Task: estimate the DFT (LDA) result for Fe3N in P6322.
Answer: magnetization M 1.30 Bohr magnetons per atom
In experiments on it, the saturation moment per atom is 1.51 μB (average per Fe atom).

Q: What does CHGNet 0.3.0 (machine-learned potential) give for BaTi4O9 in Pmmn?
A: The V/N is 12.8 A^3/atom.

Q: What does SCAN+rVV10 give for NaBe4Sb3 in R-3m, no. 166?
A: The V/N is 20.0 A^3/atom.

Q: What does DFT (LDA) give for Ti2Sn in P6_3/mmc, no. 194 (remark: doubtful: the average over energy may be far from the value at the Fermi level itself, and can even change the other way)?
A: The D(E) averaged from about 0.2 eV below to about 0.2 eV above EF is 0.663 states/eV per atom.

Task: estimate the PET-MAD-S 1.6 (machine-learned potential) result for Ta7W in Cmmm, no. 65 (remark: without LO-TO splitting).
Answer: highest optical phonon frequency at Γ 151 cm-1

Q: What does r2SCAN+rVV10 give for RbK2Cu3P2 in R-3m, no. 166 (remark: doubtful)?
A: The average electron effective mass is 0.38 m_0.

Task: estimate the DFT-PBEsol result for GeSiCSn in I2_12_12_1, no. 24.
Answer: average electron effective mass 0.31 m_0

Q: What does DFT-r2SCAN give for Sc4Ir3 in R-3m (-1% uniaxial strain along [11-20])?
A: The D(E) averaged from about 0.2 eV below to about 0.2 eV above EF is 0.573 states/eV per atom, the elastic strain energy is 0.732 meV atom⁻¹ and the uniaxial tensile stress (negative in compression) is -1.298 GPa.

Q: What does DFT-r2SCAN give for Ta2W2Co in I4/mmm, no. 139 (same cell size and shape as Ta2W2Ru)?
A: The compression modulus is 225 GPa.

Q: What does DFT-r2SCAN give for Y3Pd2In3 in P-62m, no. 189 (-2.4% equibiaxial strain in (0001)) (remark: doubtful)?
A: The D(E) averaged from about 0.2 eV below to about 0.2 eV above EF is 0.650 states/eV per atom and the elastic strain energy is 9.671 meV atom⁻¹.

Q: What does SOGGA give for ordered Mg0.2Hg0.4Zn0.4Te in C222_1, no. 20?
A: The computed minimum direct band gap is 0.435 eV.

Task: estimate the SOGGA result for Pt4GeTe5 in R-3m, no. 166 (remark: doubtful: it includes the strain energy of another functional's geometry).
Answer: formation energy per atom -0.16 eV/atom

Task: estimate the PET-OMat-S (machine-learned potential) result for LaYNi4Ga2 in P-6m2, no. 187.
Answer: c44 24.04 GPa, Poisson's ratio (Voigt–Reuss–Hill average) 0.317, polycrystalline longitudinal sound velocity 4.340 km s⁻¹, transverse elastic wave velocity in the polycrystal 2.246 km s⁻¹ and Debye temperature from elastic constants 289.0 K

Task: estimate the DFT-r2SCAN result for LaRu2Si in Cmcm, no. 63.
Answer: D(E) averaged from about 0.2 eV below to about 0.2 eV above EF 0.562 states/eV per atom

Task: estimate the GFN1-xTB (tight binding) result for Pb4SSeTe2 in Fmmm.
Answer: V/N 27.2 A^3/atom

Task: estimate the vdW-DF-cx result for Mn3Al2B2 in Cmmm, no. 65 (spin-unpolarized) (remark: doubtful: it includes the strain energy of another functional's geometry).
Answer: energy relative to the FM-initialized state 50.69 meV per Mn atom

Task: estimate the BLYP result for Sr2Cu3O5 in Cmmm, no. 65 (+2% equibiaxial strain in (010)).
Answer: D(E) averaged from about 0.2 eV below to about 0.2 eV above EF 0.320 states/eV per atom

Q: What does PET-OMAD-S (machine-learned potential) give for K2AgRhCl6 in Fm-3m, no. 225?
A: The V/N is 24.2 A^3/atom.

Q: What does HSE06+D3 give for C8H4N2S2 in P2_1/c, no. 14 (at a pressure of 6 GPa)?
A: The lattice parameter a is 3.473 Å, the b-axis lattice constant is 15.72 Å, the lattice constant c is 6.365 Å, the density is 2.114 g/cm3, the average nearest-neighbor distance ⟨dNN⟩ is 1.257 Å and the smallest first-neighbour distance of hydrogen is 1.077 Å.

Task: estimate the DFT (LDA) result for PuTl3 in Pm-3m, no. 221 (+4.5% equibiaxial strain in (111)).
Answer: V/N 26.2 A^3/atom

Task: estimate the DFT-PBEsol result for CsHfBr3 in P6_3/mmc, no. 194 (same cell size and shape as CsHfI3).
Answer: D(E) averaged from about 0.2 eV below to about 0.2 eV above EF 0.632 states/eV per atom

Task: estimate the DFT-PBEsol result for Co3Si2 in P4/mmm.
Answer: formation energy per atom -0.44 eV/atom

Task: estimate the PBEsol+SOC result for trirutile Ta2VO6 (+3% equibiaxial strain in (001)) (remark: not the ground state; doubtful: the gap is so narrow that the bands may be crossed or inverted).
Answer: computed Eg 0.04 eV

Q: What does r2SCAN+rVV10+SOC give for TiNb3C2P2 in P3m1?
A: The formation energy per atom is -1.02 eV/atom.

Q: What does HSE06+D3(BJ) give for UNBr in P4/nmm, no. 129 (remark: doubtful)?
A: The computed Eg is 0.74 eV.

Task: estimate the DFT-PBEsol result for NaSrHfNbO6 in P4_2/mmc, no. 131.
Answer: V/N 13.0 A^3/atom

Q: What does DFT-PBEsol give for ordered Pd5Se0.5S3.5 in P1, no. 1 (+2% strain applied along the [010] axis)?
A: The computed Eg is 0.00 eV.

Q: What does PET-OMAD-S (machine-learned potential) give for Pt2Ni3Al5 in C2/m, no. 12?
A: The V/N is 12.9 A^3/atom.

Task: estimate the BEEF-vdW result for Cu3AsSe4 in P-43m, no. 215.
Answer: computed Eg 0.00 eV
As measured, Cu3AsSe4 (I-42m) has a band gap of 0.88 eV (298 K).

Task: estimate the DFT-r2SCAN result for Pt6Al8Si in R-3, no. 148.
Answer: formation energy per atom -1.01 eV/atom

Task: estimate the DFT-r2SCAN result for rhombohedral NiLa2MnO6 in R-3.
Answer: isotropic shear modulus μ (Hill approximation) 75.87 GPa, VRH Young's modulus 199.9 GPa, c11 278.6 GPa, c12 147.6 GPa, c13 121.2 GPa and c33 304.9 GPa

Q: What does DFT-PBEsol give for Hf2TiCrN4 in Imma, no. 74 (Imma ordering, 46% unlike pairs)?
A: The D(E) averaged from about 0.4 eV below to about 0.4 eV above EF is 0.412 states/eV per atom, the spin polarization near the Fermi level is -11.48 %, the maximum spin magnetic moment on a single atom is 1.260 Bohr magnetons and the relative energy vs. Cmmm ordering is -17.99 meV atom⁻¹.